DFT results

Compound  Space group  System  measured  Theory  Remark  Result
In2Al2AsP2Sb  Pm  -  -  PBEsol  -  empirical Vickers hardness estimate 4.776 GPa; v_L (polycrystal) 4.896 km s⁻¹; shear sound speed (polycrystalline) 2.679 km s⁻¹; Θ_D (elastic) 302.0 K
zinc-blende SnC(110) surface  -  film thickness: 5.4 Å, termination: H  -  PBE  -  ionization energy 4.72 eV
SnPbZrTiO6  R3m  -  -  revPBE+U  -  harmonic average of the effective mass of holes over crystal directions 0.892 m_e; Hill shear modulus 27.53 GPa; modulus of elasticity (Hill average) 75.59 GPa; stiffness matrix element C11 202.1 GPa; stiffness matrix element C12 87.43 GPa; stiffness matrix element C13 44.37 GPa
AgGaBr4  C2/m  -  -  HSE06@PBE  -  computed bandgap energy 2.16 eV
In2GaAl2Sb5  Imm2  -  -  MACE-MPA-0 (machine-learned potential)  -  E_form -0.14 eV per atom
Cd2MnS3  P3m1  indium at the cadmium position (site 2 of 2), 25% In substitution  -  PBEsol  not the ground state; doubtful: the moment doesn't fit the electron count, so bands are partly filled on this k-mesh  M_tot per cell 9.286 μ_B; largest atomic spin magnetic moment 4.241 μ_B
HfTa3C4  Pm-3m  N substituting for C (next to 2 Hf and 4 Ta), 1 in 16  -  PBE  doubtful  substitution energy -1.18 eV
B2 ZrRu(110) surface  Pm-3m  18.3 Å slab  -  PBEsol  -  WF 4.24 eV
ReSTe(001) surface  F-43m  15.0 Å slab  -  PBE  -  computed bandgap energy 0.00 eV
WMo(010) surface  Cmmm  11.2 Å slab  -  PBE  -  surface energy 3.06 J/m2
BiSb3S6  -  two-dimensional crystal  -  HSE06@PBE  doubtful  E_vac − E_CBM 4.18 eV
VWN2  Imm2  -  -  MACE-MPA-0 (machine-learned potential)  -  atomic volume 9.4 Å3/atom
CuAl2-type Ta2Ni(101) surface  -  5.6 Å slab  -  LDA  -  average nearest-neighbor distance 2.490 angstrom; slab thickness between the outermost nuclei 4.068 angstrom; minimum distance between any two atoms 2.427 angstrom
VTaO4(100) surface  I-4m2  7.7 Å slab  -  r2SCAN+rVV10  -  largest atomic spin magnetic moment 1.826 μ_B
NaCl-type SrSe(110) surface  -  6.6 Å slab  bulk SrSe (NaCl structure, Fm-3m): smallest direct gap = 4.47 eV (2 K, at X)  PBE0@PBE  -  computed minimum direct energy gap 2.685 eV
Li2ZnGeO4(010) surface  C2/m  7.3 Å slab  -  PBEsol  -  average nearest-neighbor distance 1.896 angstrom; slab thickness between the outermost nuclei 6.324 angstrom; minimum distance between any two atoms 1.718 angstrom
PtCu4(001) surface  Immm  13.2 Å slab  -  LDA  doubtful: it includes the strain energy of another functional's geometry  surface energy 2.53 J/m2
WTe2  Pmn21  sheet, 1 layer  -  PBE+D3(BJ)  -  average nearest-neighbor distance 2.749 angstrom; geometric thickness (center to center of the outermost atoms) 4.199 angstrom; a 3.449 angstrom; b lattice parameter 6.265 angstrom
Mo2Co  I4/mcm  (101) surface, 5.5 Å film  -  PBEsol  -  surface energy 3.34 J/m2
Zn3STe2  I-4m2  -  -  SevenNet-l3i5 (machine-learned potential)  -  E_form -0.55 eV per atom
W2MoN3  Amm2  phosphorus at the nitrogen position (next to 4 Mo and 2 W), biaxial ε_∥ = +1% in (001) ∥ {10-10}_hex of the parent lattice, 16.7% P-doped  -  LDA  -  average DOS within approximately ±0.4 eV of the Fermi level 0.510 states/eV per atom
HfZrW4  F-43m  neutral vacancy on the tungsten sublattice, 24-atom supercell, elemental reference states  -  PBE  -  E_f 4.06 eV
In5P4As(100) surface  I-4m2  8.5 Å slab  -  r²SCAN  doubtful: it includes the strain energy of another functional's geometry  surface energy 0.67 J/m2
Ti4S4TeSe3  -  two-dimensional crystal  -  PBEsol  doubtful  ionization energy 5.62 eV